Computed values

crystal & space group & theory & result \\
\hline
SrCaZn & P4/nmm & r2SCAN & reflectance (450 nm) 49 %; reflectance (550 nm) 72 %; reflectance (633 nm) 75 %; reflectance (650 nm) 73 % \\
Y$_3$Mg$_2$Cu$_7$ & #166 & r2SCAN & interband ε2 (3 eV) 6.5; interband ε2 (5 eV) 7.5 \\